First-principles data

When GeBi2Se4 in R3m is calculated with vdW-DF3-opt2 (remark: doubtful: the gap is so narrow that the bands may be inverted), the effective mass of electrons is 1.31 m_e.